First-principles data

According to GGA-PBEsol, In2Mg2O5 in P6_3/mmc has a volume of 13.0 Å³/atom.
According to HSE, Sn3Ag2Au in P6_3/mmc (in the AuCu2Sn3 lattice) has an electronic density of states near the Fermi level (within about 0.4 eV) of 0.253 states/eV per atom.
At the PET-OMat-S+D3(BJ) (machine-learned potential) level, ordered In0.875Ga0.125Sb0.625As0.375 in P3m1 shows an elastic stiffness c44 of 14.14 GPa, a Poisson's ratio (Hill) of 0.322, an empirically predicted hardness HV of 2.695 GPa, a polycrystalline longitudinal elastic wave velocity vl of 3.498 km s⁻¹, an isotropic aggregate VS of 1.794 km s⁻¹ and a θD from elastic constants of 188.5 K.
According to GGA-PBEsol, LuFeNSe in P4/mmm (remark: not the ground state) has a heat of formation of -0.57 eV/atom.
According to Stillinger-Weber (force field), Zn6HgS7 in R3m has an elastic stiffness c44 of 20.88 GPa, a Poisson's ratio (Hill) of 0.369, a polycrystalline longitudinal elastic wave velocity vl of 4.734 km s⁻¹, an isotropic aggregate VS of 2.158 km s⁻¹ and a θD from elastic constants of 264.6 K.
At the HSE06+D3(BJ) level, TeO2F2 in P4/mmm shows a computed Eg of 2.10 eV.
At the r²SCAN level, Ba2ZnO3 in Immm (+2% uniaxial strain along [100]) (remark: doubtful) shows a hole conductivity effective mass (directional harmonic mean) of 1.603 m_0.
At the PET-MAD-S 1.6 (machine-learned potential) level, ordered Mg0.25Cd0.5Zn0.25Te in P-42m shows an incompressibility of 40 GPa.